According to rev-vdW-DF2//r2SCAN+rVV10, the etch step *WF4 + *F → WF5(g) (the W is an adatom, and takes F from the terrace) on W(110) with 0.9 F per nm² on its terrace (1.13 nm² cell) (remark: not checked against measurements; the open-shell product is less sure) has a ΔE_rxn including desorption of the products of 4.40 eV, an E_des(product) of 3.76 eV and a product desorption energy from the most stable adsorption geometry found of 3.84 eV.

According to TASK, B2 AuZn [Pm-3m] (remark: not checked against measurements; the lattice has imaginary phonons at 295 K in one or more functionals) has an A_FS (sum of spin-up and spin-down) of 36.7 Å⁻², an average carrier speed at the Fermi level of 16.9 ×10⁵ m/s and a Fermi-level DOS per atom of 0.211 states/(eV atom).

At the r2SCAN on HSE06 geometries level, As on Si's site next to O on C's site in 4H-SiC [P63mc] (4H polytype, charge +2, spin 1/2, on the hexagonal site of C and the quasi-cubic site of Si, about Cs symmetry, nucleus: Si with 4 C at 1.86 to 1.89 Å, 2.97 Å from the atom with the most spin, mean of 2 alike) shows a Voronoi spin population of the atom of 0.023 electrons.

At the LC-ωPBE-D3(BJ)/SMD//B3LYP-D4 level, the aqueous cleavage of the Si-Si bond of SiHF2-SiH3 (a cluster model of silicon) by water (3 further explicit waters, in pure water, associative path) (remark: this method missed its lab check) shows a G(reactant complex) − G(separated reactants) at 25 °C of 19.0 kJ mol⁻¹, a Gibbs free energy of the first transition state (Si-O bond formation and 2 H transfers) relative to the separated reactants at 25 °C of 43.5 kJ mol⁻¹, a ΔG(INT) vs. separated reactants (adduct, 25 °C) of 21.2 kJ mol⁻¹, a Gibbs free energy change from the separate reactants to transition state 2 (Si–Si bond rupture with 3 H transfers) at 25 °C of 96.0 kJ mol⁻¹ and a G(product complex) − G(separated reactants) at 25 °C of -97.4 kJ mol⁻¹.

At the RPBE//rev-vdW-DF2 level, the surface reaction CH3NC(CH3)O_ads → CH3C(O)NCH2_ads + H_ads on single-crystal Ru(10-15) (remark: not checked against measurements) shows a surface reaction energy ΔE, each adsorbate in its own cell of 0.10 eV.

According to binary-encounter-Bethe (BEB) theory on Hartree-Fock orbitals with an ωB97M-V threshold, gaseous TaO(NH2)2 (name: diamidooxotantalum) (remark: not checked against measurements; Hartree-Fock's electronic state may differ from DFT's) has a 50 eV total electron ionisation (EI) cross-section of 10.0 Å², a 70 eV total electron ionisation (EI) cross-section of 10.8 Å², a 100 eV total electron ionisation (EI) cross-section of 10.7 Å², a 200 eV total electron ionisation (EI) cross-section of 8.76 Å², a 500 eV total electron ionisation (EI) cross-section of 5.28 Å² and a 1000 eV total electron ionisation (EI) cross-section of 3.24 Å².

According to r2SCAN+rVV10, the reaction Y* + 3 F* + Sn(acac)2(g) → Y vacancy + YF2(acac)(g) + SnF(acac)(g) at a top Y atom (originally bonded to 3 O and 3 F) on fluorinated bixbyite Y2O3(111), with 3.1 F per nm² (1.94 nm² cell) (remark: this method missed its lab check on which materials etch) has a net reaction energy per atom removed of 7.69 eV.

According to rev-vdW-DF2, the band of the Hf-O stretch of O bonded to Hf and Si (mixed with the O-Si stretch of SiH3 bonded to O; one mode per cell) at the reacting site after the step Hf-O-H* + SiH3(NiPr2) → Hf-O-SiH3* + HNiPr2 (earlier: HfCl4 binds at O-H and loses Cl as HCl, then H2O replaces the grafted group's Cl with OH, releasing HCl (three times)) on α-cristobalite SiO2(101) surface with 4.9 single silanol groups per nm² (computational cell 1.6 nm² in area) (remark: the product may have lower forms) has a bond length averaged over the stretching bonds of 1.933 Å.

At the ωB97M-V//ωB97X-D3(BJ) level, anion dissociation (TiCl3(O2CH)⁻ → TiCl2(O2CH)⁻ + Cl, gas phase) (remark: not checked against measurements; far from the other functionals) shows a 0 K dissociation energy of 4.41 eV.

At the HSE06 on r2SCAN geometries level, an O atom (bonded to 1 In, 1 Ga and 1 Zn; 2.89 Å from the defect) at an O vacancy holding one H (charge -1; as H on metal; the missing O was bonded to 4 In; nearest metals In at 1.9 Å, In at 2.4 Å, In at 2.7 Å, In at 2.9 Å and In at 3.5 Å) in amorphous mixed oxide of indium, gallium and zinc in the atomic proportions 2:1:1 (remark: such values missed their lab check; a learned potential made the glass; it may ionize in a larger cell; metals trap two of the electrons, and in HSE06 such forms are almost never as stable as charge +1) shows a ¹⁷O quadrupolar coupling constant C_Q of 2.57 MHz.

According to ωB97M-V//ωB97X-D3(BJ), gaseous SiF3(OCH2CF3) (name: trifluoro(2,2,2-trifluoroethoxy)silane) (remark: not checked against measurements) has an IE_v of 12.51 eV and an adiabatic ionization energy of 11.34 eV.

According to transition-state theory on rev-vdW-DF2//r2SCAN+rVV10, the reaction Ru(tmm)(CO)3 → Ru(CO)3* + tmm* (Ru(tmm)(CO)3 = tricarbonyl(trimethylenemethane)ruthenium) at a full inhibitor layer of pyridine (bound by pyridine → C5H4N* + H*; 3.8 per nm²), less one molecule per cell, on clean C54-TiSi2(001) (1.57 nm² surface unit cell, gas-phase pressure of 10 Pa) (remark: not checked against measurements; an upper limit; from a constrained structure, not a true saddle; the final products' energy is unknown; the inhibitors move aside, over an unknown barrier; the slab has a lower form; the true top may be higher; with estimated vibrations) has a log10 of net reaction events per site per second at 150 °C, disregarding competing reactions of -15.9, a log10 of net reaction events per site per second at 250 °C, disregarding competing reactions of -13.3 and a log10 of net reaction events per site per second at 350 °C, disregarding competing reactions of -11.5.

According to DFT-PBEsol, perovskite SrTiO3:Ba (1 Ba_Sr per 4 f.u.) ((001)-oriented film under -1% biaxial strain, space group P4mm, pseudocubic setting with a ≤ b) (remark: not checked against measurements; for one orientation of the dopants; its symmetry isn't settled; omits the quantum motion that keeps real SrTiO3 non-polar; includes local shifts around the defects) has an avg. Ti polar shift ∥ a of 0.000 Å, a b component of the average Ti polar displacement of 0.000 Å and a site-averaged Ti polar displacement δ_c of 0.122 Å.

According to r2SCAN-D4//ωB97X-D3(BJ), ion-pair production in the gas phase (e + TiF3(NH3) → NH3⁺ + TiF3⁻ + e) (remark: not checked against measurements) has a thermochemical threshold E_th(0 K) of 9.93 eV.

At the r2SCAN+rVV10//rev-vdW-DF2 level, dissociation of adsorbed AlH2(N(CH3)2) into adsorbed AlH2 and adsorbed N(CH3)2 on Al/Rh-terminated RhAl(110) (remark: this method puts whole depositions too far uphill) shows a surface reaction energy ΔE, each adsorbate in its own cell of 0.76 eV.

According to DLPNO-CCSD(T)/CBS//B3LYP-D4 plus ωB97M-V/SMD solvation, the aqueous cleavage of the Si-Si bond of SiH2(OH)-SiH2BH3⁻ (a cluster model of boron-doped silicon) by OH⁻ (extra explicit waters: 3, etchant: 1 M, mechanism: associative) (remark: this method missed its lab check; the change with temperature is unreliable; continuum solvation is poor at so high a charge; B3LYP-D4 and ωB97M-V disagree, so the saddle may be misplaced) has a lg(k/s⁻¹) per bond from Eyring theory at 80 °C and c(etchant) = 1 mol/L of -2.9.

According to scalar-relativistic ωB97M-V, an isolated pair of neutral B and Bi atoms (lowest electronic state found, classical scattering by the repulsive part of the potential, by centre-of-mass energy) (remark: not checked against measurements) has a momentum transfer cross-section σ_mt at a collision energy of 100 eV of 2.93 Å², a momentum transfer cross-section σ_mt at a collision energy of 300 eV of 1.68 Å², a momentum transfer cross-section σ_mt at a collision energy of 1000 eV of 0.813 Å² and a momentum transfer cross-section σ_mt at a collision energy of 3000 eV of 0.366 Å².

According to binary-encounter-Bethe (BEB) theory on Hartree-Fock orbitals with an ωB97M-V threshold, gaseous AlCl2(OPh) (name: dichloro(phenoxo)aluminium) (remark: not checked against measurements) has a maximum total electron-impact ionization cross section of 21.5 Å² and a position of the maximum in the electron ionisation cross-section of 75 eV.

According to DFT-r2SCAN, an O atom (bonded to 2 In and 2 Zn at 2.05 to 2.19 Å) in amorphous mixed oxide of indium, gallium and zinc in the atomic proportions 1:2:1 (melt-quench model no. 4, without defects) (remark: such values missed their lab check; a learned potential made the glass; the sign means little, as η is near 1) has a ¹⁷O quadrupolar coupling constant C_Q of -1.97 MHz and an asymmetry parameter of the nuclear quadrupole interaction of 0.94.

According to one-shot HSE06 on r2SCAN+rVV10 orbitals and geometries, a free-standing (-111) slab of monoclinic (P21/c) ZrO2 with 5 cation layers (HF uptake: 4 per 44 Å² per face) (remark: this method missed its lab check; sensitive to the arrangement of H; the k-mesh can miss a band edge) has an ionisation energy I from bulk E_v (mean of top and bottom faces) of 7.47 eV.

At the RPBE level, tantalum-site cadmium (CdTa) in theta-tantalum mononitride [P-6m2, no. 187] (remark: not checked against measurements) shows a lowest eigenvalue of the elastic dipole tensor (positive for lattice expansion) of 3.8 eV, a median of the three elastic dipole tensor eigenvalues (positive when the crystal tends to expand) of 10.8 eV and a largest principal value of the elastic dipole tensor (positive for lattice expansion) of 10.8 eV.

At the HSE06 on r2SCAN geometries level, an In atom (bonded to 5 O; 3.60 Å from the defect) at an O vacancy holding two H (charge +2; as one H on metal and a hydroxyl; the missing O was bonded to 1 In and 2 Ga; nearest metals Ga at 1.7 Å, Ga at 2.2 Å, In at 2.4 Å, In at 3.2 Å and Ga at 3.4 Å) in indium gallium oxide (amorphous, 3 In per 1 Ga) (remark: such values missed their lab check, which had only other elements; a learned potential made the glass; includes a lasting rearrangement of the glass) shows an indium-115 quadrupolar coupling C_Q of -158 MHz.

At the DFT-HSE06 level, a single vacancy neighboring a single vacancy (VSi–VSi) in silicon-I (charge +1, spin 1/2, about C2h symmetry, nucleus: Si with 4 Si at 2.34 to 2.38 Å, 3.86 Å from the atom with the most spin, mean of 4 alike) (remark: the ground state is unsure; not the lowest state that a search found; the isotropic part lacks core polarization) shows a ²⁹Si principal hyperfine coupling constant (smallest in magnitude) of -16.5 MHz, an intermediate-magnitude principal value of the ²⁹Si hyperfine tensor of -17.0 MHz and a ²⁹Si HF tensor principal value A_ii (largest in magnitude) of -21.5 MHz.

At the r2SCAN+rVV10 level, monoclinic (P21/c) Hf0.5Zr0.5O2 with Lu on 6.25% of the cation sites and compensating vacancies on 1.56% of the O sites (stress-free, one quasi-random Hf15Zr15Lu2O63 cell) shows an orientationally averaged static dielectric constant, clamped cell of 18.2, a smallest principal component of the clamped static dielectric tensor of 15.2, an intermediate principal value of the clamped static dielectric tensor of 19.0 and a largest principal low-frequency dielectric constant, clamped (fixed strain) of 20.3.

According to HSE06 on r2SCAN+rVV10 geometries, layered hexagonal GaN alloyed with La (16.7% of the cation sublattice), flat layers imposed (lattice-matched in plane to wurtzite (0001), biaxially strained by -3%, one SQS supercell (Ga40La8N48)) (remark: not checked against measurements) has an energy relative to the wurtzite film of 408.9 meV per formula unit.

According to CCSD(T)//ωB97X-D3(BJ), the gas-phase reaction Al(allyl) → Al + allyl (remark: not checked against measurements) has a dissociation energy at 0 K of 2.66 eV.

According to DFT-PBEsol, Rh on Mo's site in alpha-MoSi2 [I4/mmm] (remark: not checked against measurements) has a change in defect formation energy at -1.5% volumetric strain under hydrostatic deformation of -10 meV, a change in defect formation energy at +1.5% volumetric strain under hydrostatic deformation of 7 meV, a change in defect formation energy at -2% biaxial strain in the (001) plane of 6 meV, a change in defect formation energy at +2% biaxial strain in the (001) plane of -84 meV, a formation energy change ΔE_form (uniaxial stress ∥ [100], -1% strain) of -9 meV and a formation energy change ΔE_form (uniaxial stress ∥ [100], +1% strain) of -28 meV.

At the HSE06 on r2SCAN geometries level, an In atom (bonded to 6 O; 3.58 Å from the defect) at an O vacancy holding one H (charge -1; as H on metal; the missing O was bonded to 1 In, 1 Ga and 1 Zn; nearest metals Zn at 1.6 Å, In at 2.0 Å, Ga at 2.5 Å, Zn at 3.1 Å and Zn at 3.5 Å) in amorphous phase of InGaZnO4 (270 K/ps quench) (remark: such values missed their lab check, which had only other elements; a learned potential made the glass; it may ionize in a larger cell; metals trap two of the electrons, and in HSE06 such forms are almost never as stable as charge +1; includes a lasting rearrangement of the glass) shows an indium-115 quadrupolar coupling C_Q of 327 MHz.

According to DFT-PBEsol, Mg_5 on graphene (best structure from the search, no reaction with the substrate) (remark: the same calculation in r2SCAN+rVV10 missed its lab check; a larger cell may hold a lower, longer shape) has an island binding energy per atom with respect to well-separated adatoms (> 0 if bound) of 0.50 eV, an E_detach (one atom to an isolated adatom) of 0.75 eV, an E/atom above the bulk metal of 1.16 eV, an average binding energy per atom of the supported cluster, free-atom reference (positive = bound) of 0.55 eV and an energy required to break up into separate 3- and 2-atom clusters on the surface of 1.65 eV.

At the r2SCAN-D4//ωB97X-D3(BJ) level, the gas-phase ion-pair formation e⁻ + MoCl(NCMe)2 → Mo(NCMe)2⁺ + Cl⁻ + e⁻ (NCMe: acetonitrile) (remark: not checked against measurements) shows a thermochemical threshold E_th(0 K) of 4.85 eV.

According to ωB97X-D3(BJ), gaseous WO2(NH2)⁺ (singlet, cation of: amidodioxotungsten) has a distance from the tungsten centre to a ligand oxygen atom of 1.676 Å, a W–N distance of 1.890 Å, an angle between the W–N and W–O bonds of 106 degrees and an oxygen–tungsten–oxygen angle of 108 degrees.

According to DFT-HSE06, the (221)/[1-10] symmetric tilt GB of rutile SnO2 (remark: not checked against measurements) has a grain-boundary energy, γ_GB of 1.700 J m⁻².